Formula	Case	Theory	Remark	Result
OH-terminated α-cristobalite SiO$_2$(101), 4.9 single SiOH/nm²	reaction O-H* + Co(iPr-amd)2 → O-Co(iPr-amd)* + HiPr-amd (first ligand exchange; iPr-amd = N,N'-diisopropylacetamidinato), periodic surface cell, 1.63 nm²	rev-vdW-DF2//r2SCAN+rVV10	r2SCAN+rVV10 missed its lab check on barriers; a spin crossing wasn't calculated	transition-state energy relative to the separated reactants -0.78 eV; energy barrier of the reverse surface reaction, from adsorbed products 0.82 eV; overall kinetic barrier for reaction and desorption (largest cumulative climb between any state and a later one) 1.31 eV
Si$_2$N$_2$O (amorphous)	reaction Si-N + HCl → Si-Cl + H-N of one molecule with one Si-N bond, for a single 1.73 Å bond selected for its low transition-state energy, attacked Si coordinated by 1 O and 3 N, leaving N by 3 Si at 93° and 156° to that bond	rev-vdW-DF2 on r2SCAN+rVV10 geometries	barely checked against measurements; a learned potential made the glass; probably about 0.2 eV too low, to judge by coupled cluster on molecules; the attacked bond doesn't fully break; a higher saddle may lie on the way	transition-state energy relative to the gas-phase molecule and pristine glass 0.95 eV; transition-state energy above the molecule's lowest state beside the bond 0.62 eV
GeS$_2$ (amorphous)	reaction S-S + HBr → S-Br + H-S of one molecule with one S-S bond, typical homopolar bond of 2.06 Å, target S with 1 S and 1 Ge neighbours, departing S with 1 S and 1 Ge neighbours, making 102° with the bond	PBE0-D3(BJ) on r2SCAN+rVV10 geometries	barely checked against measurements; a learned potential made the glass; probably about 0.2 eV too low, to judge by coupled cluster on molecules; the highest of 2 saddles; a higher saddle may lie on the way	transition-state energy relative to the gas-phase molecule and pristine glass 1.21 eV; transition-state energy above the molecule's lowest state beside the bond 1.74 eV
amorphous SiOCN network in which 11% of the atoms are hydrogen (simulation cell Si$_{40}$O$_{40}$N$_{18}$C$_{10}$H$_{14}$)	reaction Si-C + CH3OH → Si-OCH3 + H-C of one molecule with one Si-C bond, a single typical 1.84 Å bond between the attacked Si (bound to 1 O, 3 C) and the leaving C (bound to 2 H, 2 Si, angles to the bond 105°, 109°, 114°)	PBE0-D3(BJ) on r2SCAN+rVV10 geometries	barely checked against measurements; the glass is a bond-switching model; probably about 0.2 eV too low, to judge by coupled cluster on molecules	transition-state energy relative to the gas-phase molecule and pristine glass 2.77 eV; transition-state energy above the molecule's lowest state beside the bond 3.57 eV
amorphous GeSe2	reaction Ge-Se + H2O → Ge-OH + H-Se of one molecule with one Ge-Se bond, at one 2.4 Å bond picked for a low product, with the attacked Ge bonded to 4 Se, and the leaving Se to 1 Se and 1 Ge at an angle of 108° to the bond	rev-vdW-DF2 on r2SCAN+rVV10 geometries	barely checked against measurements; a learned potential made the glass; probably about 0.2 eV too low, to judge by coupled cluster on molecules; a higher saddle may lie on the way	transition-state energy relative to the gas-phase molecule and pristine glass 0.66 eV; transition-state energy above the molecule's lowest state beside the bond 0.87 eV
SrTiO$_3$ (amorphous)	reaction Ti-O + H2 → Ti-H + H-O of one molecule with one Ti-O bond, attack on Ti in one TiO5 unit, breaking a representative 1.99 Å bond to O with 2 Ti and 2 Sr neighbors at 86°, 97° and 101° to that bond	rev-vdW-DF2 on r2SCAN+rVV10 geometries	barely checked against measurements; a learned potential made the glass; other bonds change too; probably about 0.2 eV too low, to judge by coupled cluster on molecules; the search is unsure in glasses with a metal; reducing the cations instead may be far more favourable	transition-state energy relative to the gas-phase molecule and pristine glass 1.83 eV
GeSe (amorphous)	reaction Ge-Ge + NH3 → Ge-NH2 + H-Ge of one molecule with one Ge-Ge bond, at one 2.5 Å bond picked for a low transition state, with the attacked Ge bonded to 4 Ge, and the leaving Ge to 3 Se and 1 Ge at angles of 92°, 93° and 148° to the bond	r2SCAN on r2SCAN+rVV10 geometries	barely checked against measurements; a learned potential made the glass; probably about 0.2 eV too low, to judge by coupled cluster on molecules; a higher saddle may lie on the way	transition-state energy relative to the gas-phase molecule and pristine glass 1.61 eV; transition-state energy above the molecule's lowest state beside the bond 0.88 eV
amorphous SiC:H with a hydrogen content of 42 at.% (simulation cell Si$_{40}$C$_{44}$H$_{60}$)	reaction Si-Si + H2S → Si-SH + H-Si of one molecule with one Si-Si bond, at one 2.21 Å bond picked for a low transition state, with the attacked Si bonded to 1 H, 2 C and 1 Si, and the leaving Si to 3 C and 1 Si at angles of 88°, 100° and 115° to the bond	rev-vdW-DF2 on r2SCAN+rVV10 geometries	barely checked against measurements; the glass is a bond-switching model; other bonds change too; probably about 0.2 eV too low, to judge by coupled cluster on molecules; the attacked bond doesn't fully break	transition-state energy relative to the gas-phase molecule and pristine glass 1.13 eV; transition-state energy above the molecule's lowest state beside the bond 1.01 eV
amorphous silicon nitride with excess silicon and 13 at.% incorporated H (SiN:H, simulated as Si$_{52}$N$_{56}$H$_{16}$)	reaction Si-N + HCl → Si-Cl + H-N of one molecule with one Si-N bond, lowest of all such bonds tested	rev-vdW-DF2 on r2SCAN+rVV10 geometries	barely checked against measurements; the glass is a bond-switching model; probably about 0.2 eV too low, to judge by coupled cluster on molecules; the attacked bond doesn't fully break	transition-state energy relative to the gas-phase molecule and pristine glass -0.25 eV
Si$_4$O$_5$N$_2$ (amorphous)	reaction Si-N + HBr → Si-Br + H-N of one molecule with one Si-N bond, for a single 1.75 Å bond selected for its low transition-state energy, attacked Si coordinated by 2 O and 2 N, leaving N by 3 Si at 115° and 129° to that bond	PBE0-D3(BJ) on r2SCAN+rVV10 geometries	barely checked against measurements; a learned potential made the glass; probably about 0.2 eV too low, to judge by coupled cluster on molecules; the attacked bond doesn't fully break	transition-state energy relative to the gas-phase molecule and pristine glass -0.05 eV; transition-state energy above the molecule's lowest state beside the bond 0.40 eV
bare amorphous Al2O3	ligand transfer O* + NbCl5 → O-NbCl4* + Cl*, which hands Cl to a top Al atom (originally bonded to 3 O), 1.11 nm² cell	RPBE//r2SCAN+rVV10	not checked against measurements; a higher saddle may lie on the way; one patch of a glass that a learned potential made	transition-state energy relative to the separated reactants -0.31 eV; activation barrier in the reverse direction 0.44 eV
amorphous H$_{12}$Si$_{108}$ (a-Si:H, 10 at.% H)	reaction Si-Si + CH3OH → Si-OCH3 + H-Si of one molecule with one Si-Si bond, at one 2.43 Å bond picked for a low product, with the attacked Si bonded to 4 Si, and the leaving Si to 4 Si at angles of 62°, 91° and 119° to the bond	r2SCAN+rVV10	barely checked against measurements; a learned potential made the glass; other bonds change too; some cells of the glass have a lower form; probably about 0.2 eV too low, to judge by coupled cluster on molecules; a higher saddle may lie on the way	transition-state energy relative to the gas-phase molecule and pristine glass 1.61 eV
amorphous InGaZnO4	reaction Ga-O + CH3OH → Ga-OCH3 + H-O of one molecule with one Ga-O bond, at one 1.91 Å bond picked for a low transition state, with the attacked Ga bonded to 5 O, and the leaving O to 2 Ga and 1 In at angles of 104° and 105° to the bond	PBE0-D3(BJ) on r2SCAN+rVV10 geometries	barely checked against measurements; a learned potential made the glass; other bonds change too; probably about 0.2 eV too low, to judge by coupled cluster on molecules; the search is unsure in glasses with a metal	transition-state energy relative to the gas-phase molecule and pristine glass 0.73 eV
hydrogenated amorphous silicon carbonitride (SiCN:H) with 21% H (modelled as Si46N32C26H28)	reaction Si-N + HCl → Si-Cl + H-N of one molecule with one Si-N bond, mean over 2 typical bonds	r2SCAN on r2SCAN+rVV10 geometries	barely checked against measurements; the glass is a bond-switching model; this glass's gap and easiest reactions may be those of defects; probably about 0.2 eV too low, to judge by coupled cluster on molecules; many such bonds gave no path; the molecule may have easier ways to react; at some sites the attacked bond doesn't fully break	transition-state energy relative to the gas-phase molecule and pristine glass 1.10 eV; transition-state energy above the molecule's lowest state beside the bond 0.60 eV
amorphous organosilica (SiCOH) with a quarter of its siloxane linkages replaced by Si-CH$_2$-Si (represented by Si$_{32}$C$_{16}$O$_{48}$H$_{32}$)	reaction Si-O + H2S → Si-SH + H-O of one molecule with one Si-O bond, 3-bond average, typical sites	rev-vdW-DF2 on r2SCAN+rVV10 geometries	barely checked against measurements; the glass is a bond-switching model; probably about 0.2 eV too low, to judge by coupled cluster on molecules; at some sites the attacked bond doesn't fully break	transition-state energy relative to the gas-phase molecule and pristine glass 2.11 eV; transition-state energy above the molecule's lowest state beside the bond 2.33 eV
amorphous SiBCN network in which 8% of the atoms are hydrogen (simulation cell Si$_{28}$B$_{24}$N$_{54}$C$_8$H$_{10}$)	reaction Si-C + CH3OH → Si-OCH3 + H-C of one molecule with one Si-C bond, lowest of all such bonds tested	r2SCAN+rVV10	barely checked against measurements; the glass is a bond-switching model; this glass's gap and easiest reactions may be those of defects; probably about 0.2 eV too low, to judge by coupled cluster on molecules; the molecule may have easier ways to react; the attacked bond doesn't fully break	transition-state energy relative to the gas-phase molecule and pristine glass -0.08 eV
β-Si$_3$N$_4$(0001) with 6.0 × 10¹⁴ NH$_2$/cm² and 6.0 × 10¹⁴ NH/cm²	etch step (*N)2(*NH)Ge(NH2) + HCl(g) → (*N)2(*NH)GeCl + NH3(g) (HCl replacing NH2; Ge in place of the reacting Si atom), supercell cross-section 1.50 nm²	rev-vdW-DF2//r2SCAN+rVV10	r2SCAN+rVV10 missed its lab check on barriers; a higher saddle may lie on the way; the saddle covers only a later part of the step	transition-state energy relative to the separated reactants 0.17 eV
GaN (11-20) surface, otherwise clean	reaction NH3(g) + C2H5* → NH2* + C2H6(g) (exchange with a surface group; the molecule's H atom bonds to the surface group's C atom, and the rest of the molecule stays on the surface) at a surface Ga atom, co-adsorbed H on an adjacent N, slab supercell with 1.14 nm² surface area per side	ωB97M-V//r2SCAN+rVV10	not checked against measurements; the barrier may be largely the molecule's release from another site	transition-state energy relative to the separated reactants 0.30 eV; energy barrier of the reverse surface reaction, from adsorbed products 0.44 eV
LaAlO$_3$ (amorphous)	reaction Al-O + H2 → Al-H + H-O of one molecule with one Al-O bond, for one 1.76 Å Al–O bond chosen for a low-energy transition state, attacked Al bonded to 4 O, leaving O bonded to 1 Al and 3 La at 84°, 123° and 131° to that bond	r2SCAN on r2SCAN+rVV10 geometries	barely checked against measurements; a learned potential made the glass; other bonds change too; probably about 0.2 eV too low, to judge by coupled cluster on molecules; the search is unsure in glasses with a metal; the attacked bond doesn't fully break; a higher saddle may lie on the way	transition-state energy relative to the gas-phase molecule and pristine glass 1.13 eV
SiOₓ (amorphous, x = 1.5, cell formula Si$_{44}$O$_{66}$)	reaction Si-Si + HCl → Si-Cl + H-Si of one molecule with one Si-Si bond, scission of a representative 2.33 Å Si–Si bond, attacked end attached to 3 O and 1 Si, leaving end to 1 O and 3 Si at 104°, 108° and 114° relative to the scissile bond	PBE0-D3(BJ) on r2SCAN+rVV10 geometries	barely checked against measurements; the glass is a bond-switching model; other bonds change too; probably about 0.2 eV too low, to judge by coupled cluster on molecules	transition-state energy relative to the gas-phase molecule and pristine glass 1.72 eV; transition-state energy above the molecule's lowest state beside the bond 1.90 eV
SiOₓ (amorphous, x = 1.75, cell formula Si$_{40}$O$_{70}$)	reaction Si-O + HCl → Si-Cl + H-O of one molecule with one Si-O bond, 3-bond average, typical sites	PBE0-D3(BJ) on r2SCAN+rVV10 geometries	barely checked against measurements; the glass is a bond-switching model; probably about 0.2 eV too low, to judge by coupled cluster on molecules	transition-state energy relative to the gas-phase molecule and pristine glass 1.78 eV; transition-state energy above the molecule's lowest state beside the bond 1.63 eV